{"compound": "TiMoTe4", "system": "sheet", "method": "LDA", "vacuum work function [eV]": 5.34}
{"compound": "TiP-type zirconium monoarsenide", "space_group": "P63/mmc", "system": "(11-20) surface, 5.7 Å film", "method": "PBEsol", "vacuum work function [eV]": 4.04}
{"compound": "CuScAsCl", "space_group": "R3m", "system": "2D form, 1 layer", "method": "HSE06", "remark": "doubtful: this k-mesh is coarse for a metal", "vacuum work function [eV]": 3.73}
{"compound": "tungsten mononitride", "space_group": "P63mc", "system": "(10-10) surface, 10.0 Å film", "method": "r2SCAN", "vacuum work function [eV]": 4.82, "measured": "WN (phase not stated): work function = 5 eV"}
{"compound": "HfVN2", "space_group": "P-6m2", "system": "(11-20) surface, 5.9 Å film", "method": "PBEsol", "vacuum work function [eV]": 3.81}
{"compound": "nickel disilicide", "system": "thin (111)-oriented layer, about 9 Å thick", "method": "r2SCAN", "vacuum work function [eV]": 4.57}
{"compound": "PdIn2", "system": "thin (010)-oriented layer, about 7 Å thick ({100} on the underlying tetragonal axes), with Sn for the outermost In", "method": "r2SCAN", "vacuum work function [eV]": 4.33}
{"compound": "TaV2Nb3N6", "space_group": "P-62m", "system": "(10-10) surface, 4.3 Å film", "method": "MS2", "vacuum work function [eV]": 3.84}